First-principles data

| formula | space group | experimental value | method | result |
|---|---|---|---|---|
| monoclinic Li$_{3}$TaO$_{4}$ | P2/c, #13 | - | r2SCAN meta-GGA | density 5.93 g/cc; ΔE vs. competing phases -25 meV/atom; E$_{coh}$ per atom 5.72 eV per atom |
| Ca3GeN | Pm-3m | - | DFT (PBE) | density 3.07 g/cc; ΔE vs. competing phases -17 meV/atom; E$_{coh}$ per atom 3.68 eV per atom; Fermi-level density of states 0.89 per eV per atom |
| monoclinic FeVF$_{6}$ | P2$_{1}$/c, #14 | - | r2SCAN meta-GGA | density 3.56 g/cc; ΔE vs. competing phases -3 meV/atom; E$_{coh}$ per atom 4.78 eV per atom |
| trigonal Ba$_{2}$RhNbSe$_{6}$ | P$\bar{3}$m1, #164 | - | r²SCAN+rVV10 | density 6.08 g/cc; E$_{coh}$ per atom 4.73 eV per atom |
| Ba2SiSe4 | P21/m | density 4.9 g/cm³ (monoclinic, calculated from X-ray cell) | DFT (PBE) | density 4.68 g/cc; E$_{coh}$ per atom 4.17 eV per atom |
| orthorhombic CrMoO$_{4}$ | Cmmm, #65 | - | r²SCAN+U | density 5.54 g/cc; ΔE vs. competing phases -22 meV/atom |
| tetragonal HfOS | P4/nmm, #129 | - | DFT (PBE) | density 9.17 g/cc; E$_{coh}$ per atom 6.66 eV per atom |
| Rh2CoSb | I4/mmm | - | r²SCAN+rVV10 | density 11.14 g/cc; ΔE vs. competing phases 32 meV/atom; E$_{coh}$ per atom 5.11 eV per atom; Fermi-level density of states 0.29 per eV per atom |
| orthorhombic VMnB$_{8}$ | P2$_{1}$2$_{1}$2, #18 | - | DFT (PBE) | density 4.28 g/cc; ΔE vs. competing phases 46 meV/atom; E$_{coh}$ per atom 6.25 eV per atom; Fermi-level density of states 0.20 per eV per atom |
| trigonal Zr$_{3}$MoO$_{9}$ | P$\bar{3}$, #147 | - | r²SCAN+rVV10 | density 4.41 g/cc; ΔE vs. competing phases 81 meV/atom; E$_{coh}$ per atom 7.01 eV per atom |
| monoclinic KCr$_{3}$SiO$_{8}$ | Cm, #8 | - | r2SCAN meta-GGA | density 4.35 g/cc; ΔE vs. competing phases 56 meV/atom; E$_{coh}$ per atom 5.39 eV per atom |
| K2ZnTe2 | I4/mmm | - | r2SCAN meta-GGA | density 2.99 g/cc; ΔE vs. competing phases 137 meV/atom; E$_{coh}$ per atom 2.46 eV per atom |
| cubic InVF$_{3}$ | Pm$\bar{3}$m, #221 | - | r²SCAN+U | density 5.04 g/cc; ΔE vs. competing phases 61 meV/atom |
| ScFe2Si2 | I4/mmm | - | DFT (PBE) | density 5.06 g/cc; ΔE vs. competing phases 69 meV/atom; E$_{coh}$ per atom 5.24 eV per atom; Fermi-level density of states 0.76 per eV per atom |
| cubic LaMg | Fd$\bar{3}$m, #227 | - | r2SCAN meta-GGA | density 4.49 g/cc; ΔE vs. competing phases 182 meV/atom; E$_{coh}$ per atom 2.76 eV per atom; Fermi-level density of states 1.06 per eV per atom |
| monoclinic Fe$_{2}$O(PO$_{4}$) | C2/c, #15 | Fe2O(PO4) (α, Pnma): density 4.039 g/cm³ (single crystal) | PBE+U | density 3.97 g/cc |
| tetragonal TlF$_{3}$ | I$\bar{4}$, #82 | TlF3 (Pnma): density 8.65 g/cm³ (298 K) | r²SCAN+rVV10 | density 9.09 g/cc; ΔE vs. competing phases 78 meV/atom; E$_{coh}$ per atom 3.24 eV per atom |
| FeAuAl3 | P3m1 | - | r2SCAN meta-GGA | density 7.07 g/cc; ΔE vs. competing phases 103 meV/atom; E$_{coh}$ per atom 4.05 eV per atom; Fermi-level density of states 0.35 per eV per atom |
| monoclinic NiFe$_{3}$MoO$_{8}$ | Cm, #8 | - | r²SCAN+U | density 4.94 g/cc; ΔE vs. competing phases 307 meV/atom |
| Ti3AlC | Pm-3m | - | DFT (PBE) | density 4.16 g/cc; E$_{coh}$ per atom 6.03 eV per atom; Fermi-level density of states 0.57 per eV per atom |
| monoclinic K$_{4}$W$_{2}$O$_{6}$S$_{2}$·3H$_{2}$O | C2/c, #15 | - | r²SCAN+rVV10 | density 3.34 g/cc; ΔE vs. competing phases -1 meV/atom; E$_{coh}$ per atom 4.57 eV per atom |
| monoclinic GeIr$_{2}$Se$_{4}$ | C2/m, #12 | - | r2SCAN meta-GGA | density 8.41 g/cc; ΔE vs. competing phases 226 meV/atom; E$_{coh}$ per atom 4.25 eV per atom |
| CsRhSn2S6 | P-31m | - | DFT (PBE) | density 3.60 g/cc; ΔE vs. competing phases -107 meV/atom; E$_{coh}$ per atom 3.81 eV per atom |
| ThTiI6 | R3 | - | r²SCAN+rVV10 | density 5.35 g/cc; ΔE vs. competing phases 10 meV/atom; E$_{coh}$ per atom 3.71 eV per atom |
| tetragonal Cs$_{2}$NaMnCl$_{6}$ | I4/mmm, #139 | - | r²SCAN+U | density 3.29 g/cc; ΔE vs. competing phases 2 meV/atom |
| Sm3Tl5 | Cmmm | - | r2SCAN meta-GGA | density 11.00 g/cc; Fermi-level density of states 0.547 per eV per atom |
| La3W2N6 | I4/mmm | - | r2SCAN meta-GGA | density 8.99 g/cc; E$_{coh}$ per atom 6.44 eV per atom; Fermi-level density of states 0.36 per eV per atom |
| hexagonal CaRu$_{3}$Ge$_{2}$ | P6/mmm, #191 | - | r2SCAN meta-GGA | density 7.90 g/cc; ΔE vs. competing phases 197 meV/atom; E$_{coh}$ per atom 5.06 eV per atom; Fermi-level density of states 0.77 per eV per atom |
| rhombohedral AgBiSe2 | R-3m | AgBiSe2 (P-3m1): density 7.95 g/cm³ (300 K, X-ray density) | r²SCAN+rVV10 | density 8.08 g/cc; ΔE vs. competing phases -9 meV/atom; E$_{coh}$ per atom 3.11 eV per atom |
| tetragonal LiGaO$_{2}$ | I$\bar{4}$2d, #122 | LiGaO2 (phase not stated): density 4187 kg/m³ (single crystal, orthorhombic 2mm) | r2SCAN meta-GGA | density 4.21 g/cc; ΔE vs. competing phases 17 meV/atom; E$_{coh}$ per atom 4.72 eV per atom |
| CaAu4Al8 | I4/mmm | - | r2SCAN meta-GGA | density 7.65 g/cc; ΔE vs. competing phases 197 meV/atom; E$_{coh}$ per atom 3.75 eV per atom; Fermi-level density of states 0.30 per eV per atom |
| orthorhombic Rb$_{2}$SnAs$_{2}$ | Ibam, #72 | - | r²SCAN+rVV10 | density 4.07 g/cc; ΔE vs. competing phases -21 meV/atom; E$_{coh}$ per atom 2.80 eV per atom |